Crystal, Symmetry, Method, Cell volume per atom [A^3/atom]
GaH₂ScTe₂, Pmm2, GGA-PBE, 19.4